DFT results

At the r2SCAN level, PtIn5 (I4/mcm) shows a states at the Fermi level per eV per atom of its element (Pt 5d) of 0.12, a states at the Fermi level per eV per atom of its element (In 5s) of 0.058 and a states at the Fermi level per eV per atom of its element (In 5p) of 0.13.

According to r2SCAN, Hf3Ni7P4 (C2/m) has a plasma frequency of 2.28 eV, a rms Fermi velocity of 2.54 ×10⁵ m/s, a resistivity times mean free path of 25.6 ×10⁻¹⁶ Ω m², a lowest plasma frequency of 1.85 eV, a highest plasma frequency of 2.58 eV and a resistivity times mean free path along best axis of 20.6 ×10⁻¹⁶ Ω m².

According to r²SCAN+rVV10, Cs3Na2Sb4 (C2/m) has a formation energy of -0.6 eV per atom.

At the r2SCAN level, BaRhZn3 (Pm-3m) shows an electrons per atom (filled shells, Ba 5p) of 6.0, a band centre from the Fermi level (filled shells, Ba 5p) of -14.13 eV, an electrons per atom (filled shells, Rh 4d) of 8.9, a band centre from the Fermi level (filled shells, Rh 4d) of -2.38 eV, an electrons per atom (filled shells, Zn 3d) of 10 and a band centre from the Fermi level (filled shells, Zn 3d) of -7.03 eV.

According to HSE06, NaH6TeO6F (R3) has a calculated least direct gap of 6.20 eV, a calculated band gap with spin-orbit coupling of 6.01 eV and a calculated least direct gap with spin-orbit coupling of 6.20 eV.

At the r²SCAN+rVV10 level, Pb5GeCl12 (C2/m) shows a calculated band gap of 2.8 eV.

At the r²SCAN+rVV10 level, Ba2PtP2 (C2/m) shows an interband ε2 (3 eV) of 7.8 and an interband ε2 (5 eV) of 6.2.

At the r2SCAN level, Sc2PdGa (P4/mmm) shows a width of hyperbolic range of 0.00 eV and a mean interband ε2 from 800 to 2500 nm of 35.